compound & case & method & result \\
\hline
TaBr$_{2}$F$_{3}$···HF precursor complex on the gas-phase protolysis pathway to TaBrF$_{4}$ + HBr & total electron spin 0 & ωB97X-D3(BJ) & H-Br distance (bond that the reaction forms) 2.45 Å; H-Br Mayer bond order (bond that the reaction forms) 0.06 \\
entrance-channel complex of the protolysis ScBr$_{3}$(g) + CH$_{3}$CH(CH$_{3}$)OH(g) → Sc(CH$_{3}$CH(CH$_{3}$)O)Br$_{2}$(g) + HBr(g) & total electron spin 0 & ωB97X-D3(BJ) & H-Br distance (bond that the reaction forms) 3.03 Å; H-Br Mayer bond order (bond that the reaction forms) 0.00 \\
reactant complex (RC) of the protolysis WBr5(g) + H2O2(g) → W(OOH)Br4(g) + HBr(g) & doublet & ωB97X-D3(BJ) & H-Br distance (bond that the reaction forms) 2.38 Å; H-Br Mayer bond order (bond that the reaction forms) 0.07 \\
MoO$_{2}$Cl$_{2}$ + HBr → MoO(OH)BrCl$_{2}$ (addition, gas phase) & - & ωB97X-D3(BJ) & H-Br distance (broken bond, in the product) 2.83 Å; H-Br Mayer bond order (broken bond, in the product) 0.00; Mo-Br distance (new bond in the product) 2.49 Å; Mo-Br Mayer bond order (new bond in the product) 0.98; H-O distance (new bond in the product) 0.97 Å; H-O Mayer bond order (new bond in the product) 0.93 \\